{"compound": "β-tin nitride", "method": "revPBE", "heat of formation [eV atom⁻¹]": 0.42}
{"compound": "ZrTi2N3", "space_group": "P-3m1", "method": "DFT-LDA", "remark": "doubtful: it includes the strain energy of another functional's geometry", "heat of formation [eV atom⁻¹]": -2.12}
{"compound": "TiVGe4", "space_group": "#22", "method": "DFT-LDA", "remark": "doubtful: it includes the strain energy of another functional's geometry", "heat of formation [eV atom⁻¹]": -0.37}
{"compound": "ordered Ta0.2Nb0.8C", "space_group": "#166", "method": "GGA-PBEsol", "remark": "doubtful: it includes the strain energy of another functional's geometry", "heat of formation [eV atom⁻¹]": -0.64}
{"compound": "C3Si7", "space_group": "#119", "method": "r²SCAN", "heat of formation [eV atom⁻¹]": 0.77}
{"compound": "Pb3SSeTe", "space_group": "#107", "method": "GGA-PBEsol", "heat of formation [eV atom⁻¹]": -0.45}
{"compound": "PtAgCuGa", "space_group": "Pmmm", "method": "SevenNet-l3i5 (machine-learned potential)", "heat of formation [eV atom⁻¹]": -0.24}
{"compound": "Ta4C3Si", "space_group": "#194", "method": "revPBE", "remark": "doubtful: it includes the strain energy of another functional's geometry", "heat of formation [eV atom⁻¹]": -0.61}